{"compound": "amorphous In-Zn oxide (In:Zn = 1:3)", "system": "Zn atom (bonded to 4 O; 3.46 Å from the defect) at an O vacancy holding one H (charge -1; as H on metal; the missing O was bonded to 3 In and 1 Zn; nearest metals In at 1.6 Å, In at 2.0 Å, Zn at 2.3 Å, In at 2.7 Å and In at 3.6 Å)", "method": "r²SCAN", "remark": "such values missed their lab check; a learned potential made the glass; it may ionize in a larger cell; metals trap two of the electrons, and in HSE06 such forms are almost never as stable as charge +1", "⁶⁷Zn NQCC (C_Q) [MHz]": 25.4, "asymmetry η_Q of the quadrupole coupling tensor": 0.34}